Zr2MoPd (P4/mmm, tetragonal) / PBEsol / bulk modulus: 158 GPa
Mo2RuNi (P4/mmm, tetragonal) / PBEsol / elastic constant C13: 214.7 GPa / elastic constant C33: 434.1 GPa / elastic constant C44: 173.3 GPa / Poisson's ratio (Hill average): 0.302 / longitudinal speed of sound in a polycrystal: 6.528 km/s / transverse speed of sound in a polycrystal: 3.475 km/s
Ru2RhNi (P2/m) / r2SCAN+rVV10 (remark: doubtful: the average over energy may be far from the value at the Fermi level itself, and can even change the other way) / density of states within about 0.2 eV of the Fermi level: 1.258 states/eV per atom
Ti2MoAl (P4/mmm) / r²SCAN / volume: 16 Å³ per atom
KAlSi (P-6m2, hexagonal) / r2SCAN+D3(BJ) / calculated band gap: 0.4 eV
Zn2PSe4 (I-42m, tetragonal) / SevenNet-l3i5 (machine-learned potential) / lowest optical phonon at the zone centre (negative if imaginary): 39.06 cm⁻¹
Pb2Cd2SSe3 (Pm, monoclinic), +3.6% shear, axes [001] and [010] / DD-RSH-CAM / calculated smallest direct gap: 1.079 eV
Sn2PbSi (P-6m2) / PBEsol (remark: without LO-TO splitting) / highest zone-center phonon: 402 cm⁻¹
Cu2GaBS4 (I-42m, tetragonal) / r²SCAN (remark: doubtful) / mean electronic relative permittivity: 7.581 / long-wavelength refractive index (mean over directions): 2.753
B3 BeSe, (001) plane strained biaxially by +3% / PBEsol / energy relative to the unstrained cell: 12.24 meV/atom / mean in-plane stress, positive in tension: 3.771 GPa
InB4N5 (Imm2, orthorhombic), at 3 GPa / PET-OMat-S (machine-learned potential) / mean lattice thermal conductivity at 300 K: 52.35 W/(m K) / mean lattice thermal conductivity at 300 K with a single isotope of each element: 55.60 W/(m K)
LiScAuGa (F-43m, cubic), at the lattice parameters of LiScAuAl / HSE06 / calculated band gap: 0.6 eV
MgZnCd2Te3Se (Cm, monoclinic) / HSE06 (remark: doubtful: it includes the strain energy of another functional's geometry) / energy of mixing from MgZnCd2Te4 and MgZnCd2Se4 in the Cm structure: 12.13 meV/atom
Ti3CuAl2 (P3m1, trigonal) / PET-OMAD-S (machine-learned potential) / shear modulus (Hill average): 30.87 GPa / Young's modulus (Hill average): 83.48 GPa / elastic constant C11: 118.6 GPa / elastic constant C12: 70.59 GPa / elastic constant C13: 76.30 GPa / elastic constant C33: 183.9 GPa
Sr2Bi2O7 (Imma, orthorhombic), under uniaxial strain of -2.4% in the [001] direction / HSE06 / calculated smallest direct gap: 2.018 eV / energy relative to the unstrained cell: 4.735 meV/atom / uniaxial stress, positive in tension: -4.237 GPa
Ca2AuP (Fm-3m, cubic) / PBEsol / shear modulus (Hill average): 35.36 GPa / Young's modulus (Hill average): 88.85 GPa / elastic constant C11: 131.9 GPa / elastic constant C12: 25.17 GPa / elastic constant C44: 26.68 GPa
BaPb2S3 (P-3m1, trigonal) / HSE06 (remark: doubtful) / hole mass (harmonic mean over directions): 0.321 m_e
AuAg3 (I4/mmm), -3% biaxial strain in the (001) plane / PBEsol (remark: without LO-TO splitting) / highest zone-center phonon: 170 cm⁻¹
Zr5Co (P4/mmm, tetragonal) / PET-OMat-S (machine-learned potential) / volume: 21 Å³ per atom
AuBS2 (I-42d) / PBEsol / mean electronic relative permittivity: 10.69 / long-wavelength refractive index (mean over directions): 3.270
TeAsF (P3m1, trigonal) / LDA / formation energy: -0.9 eV per atom
Cu2CdSiS4 (Pc, monoclinic), at the lattice parameters of Cu2ZnSiS4 / HSE06 (remark: without LO-TO splitting) / highest zone-center phonon: 562 cm⁻¹
Ga3In2Bi5 (I-4m2, tetragonal), (100) plane strained biaxially by +0.8% / PET-OMat-S (machine-learned potential) / lowest optical phonon at the zone centre (negative if imaginary): 19.50 cm⁻¹
WC-type HfS (P-6m2, hexagonal), (11-20) plane strained biaxially by +1.2% / MS2 / volume: 17 Å³ per atom
rutile-type ZrO2 / HSE06 / calculated band gap: 5.2 eV; vs expt.: ZrO2 (phase not stated): band gap = 5.8 eV
HfTaIr4Zn2 (P4/mmm, tetragonal) / PBEsol / elastic constant C33: 315.9 GPa / elastic constant C44: 127.2 GPa / Poisson's ratio (Hill average): 0.331 / longitudinal speed of sound in a polycrystal: 4.648 km/s / transverse speed of sound in a polycrystal: 2.335 km/s / elastic Debye temperature: 316.4 K
CsKAuAs (Ama2, orthorhombic), at the lattice parameters of RbKAuAs / PBEsol / lowest optical phonon at the zone centre (negative if imaginary): 45.17 cm⁻¹
In2AlGaN3Sb (Cm, monoclinic) / HSE06 / volume: 18 Å³ per atom
Fe2CoNi5 (P2/m, monoclinic) / EAM (force field) / bulk modulus: 160 GPa
Mg2HgZnTe4 (Pmm2, orthorhombic) / mBEEF / calculated band gap: 1.4 eV
RbC (P-62m), on the lattice of CsC / HSE06+BSE / binding energy of the lowest direct exciton: 1.443 eV / energy of the lowest bright exciton: 3.604 eV / refractive index at 589 nm with excitons: 1.815
TaNb3N4 (Cmm2, orthorhombic) / optPBE-vdW (remark: doubtful: it includes the strain energy of another functional's geometry) / formation energy: -1.3 eV per atom